| compound | symmetry | case | method | remark | result |
|---|---|---|---|---|---|
| Ti₂MnRh₂CoAl₂ | No. 115 | nickel dopant on a cobalt site, 1 out of 4 | PET-OMat-S (machine-learned potential) | - | energy of substitution -0.10 eV |
| Cu2InAlTe4 | I-42m | (100) surface, 15.2 Å film | PBEsol | - | electron affinity χ 3.92 eV |
| RuCo2NiAl4 | C2 | - | r²SCAN | - | electronic density of states near the Fermi level (within about 0.4 eV) 0.282 states/eV per atom |
| EuCrO₃ | No. 62 | (001)-oriented surface, film 8.0 angstroms in thickness | HSE06 | not the ground state | largest atomic spin magnetic moment 6.101 μB |
| CoPdO₃ | No. 148 | neutral native cobalt interstitial, supercell of 40 atoms | r²SCAN | - | electronic density of states near the Fermi level (within about 0.4 eV) 0.668 states/eV per atom |
| ordered Hf₀.₄Zr₀.₆C | No. 12 | (100)-oriented surface, film 19.0 angstroms in thickness | HISS | - | calculated band gap 0.00 eV |
| ordered Cu₃In₀.₅Ga₀.₅ | No. 187 | neutral copper vacancy (site 1 of 2), supercell of 24 atoms | PBEsol | - | electronic density of states near the Fermi level (within about 0.4 eV) 0.324 states/eV per atom |
| LaAgCdP₂ | No. 156 | neutral phosphorus vacancy (next to 3 Ag, 1 Cd and 3 La), supercell of 45 atoms | WC | doubtful | total spin moment per cell 0.237 μB; largest atomic spin magnetic moment 0.037 μB |